elementary step MoO2Br2* + * → MoO2Br* + Br* on Mo(110)
functional: RPBE//rev-vdW-DF2
remark: it probably has a faster way to split
activation barrier from the adsorbed reactant: 0.23 eV
energy of the transition state relative to the gas-phase reactant: -3.07 eV

IrF⁻ + Cl dissociation channel of electron attachment to an isolated IrFCl molecule
functional: CCSD(T)//ωB97X-D3(BJ)
remark: not checked against measurements
thermochemical threshold energy at 0 K: 2.21 eV

the gas-phase ion-pair formation e⁻ + SiHFCl → SiHCl⁺ + F⁻ + e⁻
functional: PBE0-D3(BJ)//ωB97X-D3(BJ)
remark: not checked against measurements
thermochemical threshold energy at 0 K: 10.92 eV

rutile-structured TiO2 with V-for-Ti and N-for-O substitutions (1 and 1, respectively, per 8-f.u. supercell), lowest arrangement found, stress-free, space group Cm, the ideal rutile cell's axes a ≤ b
functional: r²SCAN+rVV10
remark: not checked against measurements
lattice constant a: 4.596 Å
lattice constant b: 4.596 Å
lattice constant c: 2.944 Å
volume per formula unit: 31.10 Å³
largest deviation of a cell angle from 90°: 0.9 degrees

gas-phase ion-pair formation e⁻ + Ni(acac)2 → Ni(acac)⁺ + acac⁻ + e⁻, acac: acetylacetonato
functional: B2GP-PLYP-D3(BJ)//ωB97X-D3(BJ)
remark: not checked against measurements; a ground state's spin is unsure
thermochemical threshold energy at 0 K: 8.15 eV

Co(cyclo[CCHCHCHCH])(CO)2 adsorbed on Co/Si-terminated CoSi2(110)
functional: r²SCAN+rVV10//rev-vdW-DF2
remark: the same calculation in rev-vdW-DF2 missed its lab check
formation energy (against Co(s), CH4(g), H2O(g) and H2(g)): 8.91 eV

beta-gallium(III) oxide in C2/m, Pt_Ga, in its lowest form at each charge
functional: hybrid DFT (HSE06)
remark: not checked against measurements
relaxation volume (charge +1, Fermi level at the valence band top): 2.6 Å³
relaxation volume (charge +1, Fermi level at the conduction band bottom): 10.0 Å³
slope of the formation energy with tensile biaxial strain in the (001) plane (charge +1, Fermi level at the valence band top): -46 meV/%
slope of the formation energy with tensile strain under uniaxial stress along [100] (charge +1, Fermi level at the valence band top): 1 meV/%

amorphous SiO2 surface bearing 4.1 OH groups per nm², reaction O-H* + SiMe3Cl → O-SiMe3* + HCl (SiMe3Cl = chlorotrimethylsilane), 1.45 nm² cell
functional: optB88-vdW//r²SCAN+rVV10
remark: r2SCAN+rVV10 missed its lab check on barriers; one patch of a glass that a learned potential made; the slab has a lower form
activation barrier (from the adsorbed state): 1.54 eV
transition-state energy (relative to the separated reactants): 0.47 eV

zinc-blende BP in F-43m, interstitial Ni, neutral
functional: r²SCAN + T-matrix
remark: not checked against measurements
resonant phonon-scattering frequency: 2.8 THz

adsorbed HfBr4 on the hydroxylated (-111) surface of monoclinic ZrO2, with 4.5 bridging OH groups per nm², coverage 0.75 per nm², intact
functional: r²SCAN+rVV10
remark: not checked against measurements; a bond of the surface opens
adsorption energy (negative if bound): -3.41 eV

reaction Rh(EtCp)(CO)* → Rh(CO)* + (EtCp)* on Rh(111)
functional: harmonic transition-state theory on r²SCAN+rVV10//rev-vdW-DF2
remark: the same calculation in rev-vdW-DF2 missed its lab check on barriers; DFT didn't follow the whole path; the slab's lower magnetic state isn't used
log10 of the forward rate constant in s⁻¹ (200 °C): 6.2
log10 of the forward rate constant in s⁻¹ (300 °C): 7.4
log10 of the forward rate constant in s⁻¹ (400 °C): 8.2
log10 of the backward rate constant in s⁻¹ (300 °C, per site at unit coverages): 6.2

anatase (titania), V_Ti–V_O, charge -2, atom: O with 2 Ti at 1.79 to 1.80 Å, 2.4 Å from the defect
functional: r²SCAN ΔSCF
remark: such values missed their lab check; HSE06 may give another structure
core-level O 1s binding-energy shift (relative to the perfect crystal): -0.77 eV
initial-state part of the O 1s shift (relative to the perfect crystal): -0.73 eV
final-state (screening) part of the O 1s shift (relative to the perfect crystal): -0.04 eV

Nb (niobium metal) in Im-3m, H_i, most stable site, H next to 4 Nb
functional: DFT (r2SCAN)
Bader charge of H: -0.68 e
Bader volume of H: 4.4 Å³

B-for-Al and O-for-N co-substitution pair at the (10-10) 180° domain wall of wurtzite-structure AlN, the zigzag inversion boundary IDB*, charge +1, defect at (0.333, 0.667, 0) and (-0.333, 0.333, 0) of the non-polar parent's cell, one defect per 93 Å² of wall, wall moving held flat
functional: HSE06 on r²SCAN+rVV10 geometries
remark: not checked against measurements
barrier for the same area of wall without the defect: 3.071 eV

the aqueous cleavage of the Si-Ge bond of SiH(GeH3)(SiH3)-GeH3 (a cluster model of SiGe) by water, 3 further explicit waters, in pure water, associative path
functional: r²SCAN-D4/SMD//B3LYP-D4
remark: this method missed its lab check
Gibbs energy of the reactant complex relative to the separated reactants (25 °C): 20.8 kJ/mol
Gibbs energy of the first intermediate relative to the separated reactants (adduct, 25 °C): 108.5 kJ/mol
Gibbs energy of the second intermediate relative to the separated reactants (with the bond broken and a new group on the center, 25 °C): 103.4 kJ/mol
Gibbs energy of the third transition state relative to the separated reactants (2 H transfers, 25 °C): 94.7 kJ/mol
Gibbs energy of the product complex relative to the separated reactants (25 °C): -13.5 kJ/mol

surface reaction SiClI2_ads → SiI2_ads + Cl_ads on NiSi(111), Ni/Si termination
functional: rev-vdW-DF2
remark: this method missed its lab check
activation barrier from the adsorbed reactant: 0.23 eV